Calculated properties

Within GGA-PBE, Ta$_3$C$_2$ (R$\bar{3}$m) is found to have an average volume per atom of 12.9 Å3/atom.
LuYWO$_6$ (P$\bar{1}$) was studied in r²SCAN, where its average volume per atom equals 12.1 Å3/atom.